Calculated properties

Compound	Space group	Case	Functional	Remark	Result
bare MgO(100) surface	-	F atom (in C4F5; bonded to C; F-C 1.31 Å; one of 2 alike) of reacted hexafluorobutadiene (split into C4F5 (on Mg and O) and F (on Mg)), surface coverage 0.71 nm⁻²	r²SCAN ΔSCF on r²SCAN+rVV10 geometries	not checked against measurements; other products may be lower	F 1s core-electron binding-energy shift relative to molecular C4F6 in the gas phase, F bound to C at 1.31 Å -1.59 eV; initial-state part of the F 1s shift (relative to F bonded to C in gaseous C4F6, F-C 1.31 Å) -0.88 eV; final-state (screening) part of the F 1s shift (relative to F bonded to C in gaseous C4F6, F-C 1.31 Å) -0.71 eV
Al(N(CH3)2)2(Me-amd) adsorbed on Al-terminated RuAl(100)	-	Me-amd: N,N'-dimethylacetamidinate	detailed balance with unit sticking on rev-vdW-DF2	this method missed its lab check on binding energies	log10(k_des/s⁻¹) at 300 °C -0.9; log10(k_des/s⁻¹) at 400 °C 2.7
substitutionally Ga-doped w-CdSe (P6₃mc), Ga_Cd at 2.78% site fraction of the Cd sublattice, 4.9×10²⁰ cm⁻³	-	periodically repeated neutral impurity, at the pure host's r2SCAN+rVV10 lattice constants, SOC not included	LAK on r²SCAN geometries	the same calculation in HSE06 missed its lab check	Drude effective mass in the c direction of the dopant-free host with the same number of electrons in rigid bands 0.317 mₑ; optical mass tensor component normal to c for undoped host bands rigidly filled to the same electron density 0.349 mₑ
the intermediate in the aqueous oxidation of the Ge-H bond of GeH(GeH3)(OH)-H (a cluster model of germanium) by H2O2	-	3 further explicit waters, etchant at 1 mol/L, multistep oxidation; at this point: adduct	ωB97M-V/SMD//B3LYP-D4	-	Ge-H WBO (bond to leaving group) 0.92; charge of the central Ge in Knizia's intrinsic atomic orbital scheme 0.67 e; IAO partial charge of the leaving hydrogen atom -0.12 e
monoclinic HfO2	P2_1/c	substitutional Ca on the Hf site next to interstitial Cu (Ca_Hf–Cu_i), charge 0, spin 1/2, about C1 symmetry, nucleus: Hf with 7 O at 2.00 to 2.27 Å, 3.74 Å from the atom with the most spin	PBEsol on HSE06 geometries	-	spin density integrated over the atom's Voronoi cell 0.004 electrons
a single W adatom on Pd(100)	-	-	DFT (PBEsol)	the adatom is metastable, as it's lower once it enters or rearranges the surface	ΔEex (exchange with a surface atom) -1.659 eV
NH3* dissociation to NH2* + H* on the Ru/Si termination of CsCl-type RuSi(110), N-precovered at 6.2 nm⁻²	-	0.97 nm² of surface per periodic cell	harmonic transition-state theory on optB88-vdW//rev-vdW-DF2	the same calculation in rev-vdW-DF2 missed its lab check on clean surfaces' barriers; the surface itself rearranges	log10 of the rate constant of the forward reaction in s⁻¹ at 200 °C 1.1; log10 of the rate constant of the forward reaction in s⁻¹ at 300 °C 3.2; log10 of the rate constant of the forward reaction in s⁻¹ at 400 °C 4.7
tetragonal P42/nmc Hf0.5Zr0.5O2 with Y substituting 6.25% of the cation sites and H substituting 3.12% of the anion sites	-	fully relaxed Hf15Zr15Y2O62H2 supercell, one special quasi-random structure	DFT (PBEsol)	the same calculation in r2SCAN+rVV10 missed its lab check; functionals disagree widely	mean static relative permittivity at constant strain 55.3; minimum principal value of the static relative permittivity tensor at fixed strain 21.0; intermediate principal value of the clamped static dielectric tensor 64.4; largest principal low-frequency dielectric constant, clamped (fixed strain) 80.5
shorted Pt(111)/w-Al0.67Sc0.33N(0001)/Pd(111) stack, listed bottom/film/top	-	8 cation planes thick, ordered alloy with zigzag chains of the rarer cation, fcc Pt and fcc Pd strained to fit the film, abrupt single-domain model, at the top electrode	TASK on r²SCAN+rVV10 geometries	the same calculation in r2SCAN+rVV10 missed its lab check; includes any change in the interface's bonding	switching-induced shift of the electron injection barrier (P away from minus toward the electrode) 0.30 eV
W	Pm-3n	substitutional Ti dopant (Ti_W), most favorable crystallographically distinct site	RPBE on r²SCAN geometries	not checked against measurements	solution energy of Ti relative to bulk Ti -0.40 eV
(110)-cut slab of B1-AlN (Fm-3m) with 10 cationic layers and vacuum on both sides	-	cell: 2×2, cell area: 46 Å², HF uptake: 2 per face per cell	PBEsol on r²SCAN+rVV10 geometries	not checked against measurements; sensitive to the arrangement of H	size of the vacuum-level shift from one face to the other 0.00 eV
Si0.5Ge0.5(100) with all dimers as OH–Si–Ge–H, alternating in orientation along the row	-	Si atom (in Cl5Si2; bonded to 3 Cl and Si) of the adsorbed product of the step O-H* + Si2Cl6 → O-Si(SiCl3)Cl2* + HCl (SiCl3 = trichlorosilyl), surface coverage 0.82 nm⁻²	r²SCAN ΔSCF on r²SCAN+rVV10 geometries	its lab check passed, but had no case like this; one random arrangement of the alloy; the product may have lower forms	Si 2p3/2 BE (vs. E_vac of the adsorbate-free surface, one-point calibration to experiment) 107.75 eV; Si 2p3/2 binding energy shift relative to the substrate peak 4.12 eV; ΔBE_initial(Si 2p3/2) vs. substrate peak 2.49 eV; core-hole screening contribution to the Si 2p3/2 BE shift relative to the substrate signal 1.63 eV